According to r²SCAN+rVV10, the Zn-Bi compound Zn₃Bi [#147] has a ΔEf of 0.08 eV atom⁻¹. According to r²SCAN+rVV10, LaSc₃O₆ (lanthanum scandium oxide) [#57] (no spin) has a ΔEf of -3.85 eV atom⁻¹. According to r2SCAN, VAsO₅ [#5] has a ΔEf of -1.52 eV atom⁻¹. According to r2SCAN, Na₂ZnBe₂O₄ (sodium zinc beryllium oxide) [#8] has a ΔEf of -2.04 eV atom⁻¹. At the r2SCAN level, Sr₂Y₂S₅ (strontium yttrium sulfide) [#11] shows a ΔEf of -2.42 eV atom⁻¹. According to r²SCAN+U, SrMnO2(SO4) [P-1] has a ΔEf of -2.21 eV atom⁻¹. According to r²SCAN+rVV10, Ag₂ScSbO₅ [#143] has a ΔEf of -1.76 eV atom⁻¹. At the r2SCAN level, Ba₂SmMgN₃ (barium samarium magnesium nitride) [#19] shows a ΔEf of -0.93 eV atom⁻¹. At the r2SCAN level, BeP (beryllium phosphide) [#216] shows a ΔEf of 0.07 eV atom⁻¹. At the r2SCAN level, CaPt₃P₂F₂ [#2] (no spin) shows a ΔEf of -1.81 eV atom⁻¹. Experimentally, ZrO2 (baddeleyite, P21/c) has a formation enthalpy of -258.2 kcal/mol, or -3.732 eV/atom. According to r²SCAN+rVV10, ZrO2 [P42/nmc] (no spin) has a ΔEf of -3.78 eV atom⁻¹. At the r2SCAN level, LaMn₄Sb₁₂ (lanthanum manganese antimonide) [#204] shows a ΔEf of -0.21 eV atom⁻¹. At the r²SCAN+rVV10 level, Cr₂Si (chromium silicide) [#139] shows a ΔEf of -0.09 eV atom⁻¹. According to r2SCAN, NaTlBr₂F₂ [#166] has a ΔEf of -1.59 eV atom⁻¹. At the r2SCAN level, ClF₃ [#14] shows a ΔEf of -0.67 eV atom⁻¹. According to r²SCAN+rVV10, MoMnSb2 [P-3m1] has a ΔEf of -0.06 eV atom⁻¹.